Calculated properties

Ge3 Mg2 Mn3 (P63/mcm) by r2SCAN -> E_form -0.10 eV atom⁻¹
Au2 Cu1 Rb3 S3 (P21/m) by r²SCAN+rVV10 -> E_form -0.82 eV atom⁻¹
Rh3TlB (Pm-3m) by r2SCAN -> E_form -0.20 eV atom⁻¹
Ba1 K1 Nb1 O4 (C2/m) by r2SCAN -> E_form -2.86 eV atom⁻¹
Ca2 H1 Na1 O4 Si1 (P21) by r2SCAN -> E_form -2.58 eV atom⁻¹
Ca1 Mn1 N2 (R-3m) by r2SCAN -> E_form -0.86 eV atom⁻¹
K3 Mn1 O4 (I-42m) by r²SCAN+U -> E_form -1.75 eV atom⁻¹
zircon-type YbVO4 by r2SCAN -> E_form -3.08 eV atom⁻¹
Pa2 Pt5 Sc2 Zr1 (Cmcm), no spin by r2SCAN -> E_form -1.16 eV atom⁻¹
TiSn2O4 (P42/mbc) by r²SCAN+rVV10 -> E_form -2.26 eV atom⁻¹
P1 Si5 V3 (C2) by r2SCAN -> E_form -0.47 eV atom⁻¹
Li2PtAs (F-43m) by r2SCAN -> E_form -0.70 eV atom⁻¹
Ag1 Ba1 Sb1 (P63/mmc) by r2SCAN -> E_form -0.93 eV atom⁻¹
Bi2 Br3 Cu1 O2 (P4/nmm) by vdW-DF3-opt2 -> E_form -0.99 eV atom⁻¹
CoCrO3 (R-3) by r²SCAN+U -> E_form -1.77 eV atom⁻¹
B2 La1 O6 Rh1 (R-3) by r²SCAN+rVV10 -> E_form -2.55 eV atom⁻¹
Ba1 Bi1 Na1 (P-62m) by r2SCAN -> E_form -0.97 eV atom⁻¹
Hf1 Ir3 Sb3 Zr2 (Imm2) by r2SCAN -> E_form -1.09 eV atom⁻¹
Al4 Co1 Fe1 Ni2 (P4/mmm) by r2SCAN -> E_form -0.51 eV atom⁻¹
S2 Sr1 (I4/mcm) by r²SCAN+rVV10 -> E_form -1.66 eV atom⁻¹
O3 Y2 (Pbcn) by r2SCAN -> E_form -3.81 eV atom⁻¹; vs experiment: O3 Y2 (Ia-3): formation enthalpy = -1900 kJ/mol (298 K)
Cu1 Mn1 Na1 Te2 (P63/mmc) by r2SCAN -> E_form -0.60 eV atom⁻¹
Li2ReO3 (C2/m) by r2SCAN -> E_form -1.94 eV atom⁻¹
KP (P212121) by r2SCAN -> E_form -0.56 eV atom⁻¹